When the (20-21) surface of HfTi2N [#194] is calculated with r2SCAN, the E_surf is 2.10 J/m^2.
We ran r2SCAN on the (10-11) surface of V6Fe7 [#166] and found that its E_surf is 2.55 J/m^2.
When the (331) surface of ordered ZnTe0.75Se0.25 [#215] is calculated with r2SCAN+rVV10, the E_surf is 0.57 J/m^2.
We ran r2SCAN on the (100) surface of Rb2ZnSnS4 [#82] and found that its E_surf is 0.31 J/m^2.